Computed values

Q: What does r2SCAN give for O-site vacancy in a low-density amorphous InGaZnO$_{4}$ model (5.53 g/cm³) (number of atoms: 168, sample index: 1) (remark: a learned potential made the glass; not checked against measurements)?
A: The long-range migration barrier from the lowest-energy site, charge state +2 is 1.43 eV.